Simulation summary

Crystal  Symmetry  System  Method  Result
Ni2PtSi4  R-3m, No. 166  at 9 GPa  HSE06  D(E) averaged from about 0.2 eV below to about 0.2 eV above EF 0.202 states/eV per atom
Ge3S5Se  Cm  +3% biaxial strain in the (001) plane, other dimensions held  SCAN+rVV10  E_strain 11.87 meV per atom; average in-plane stress (σxx + σyy)/2 (tensile > 0) 2.879 GPa
In2Ga3As3P2  R3m  -  N12  calculated direct band gap 0.166 eV
Li4MgP2  P42/mnm, No. 136  -  r²SCAN  mass per unit volume 1.792 g/cm^3; average distance from each atom to its closest neighbor 2.461 angstrom; unit cell dimension a 7.070 angstrom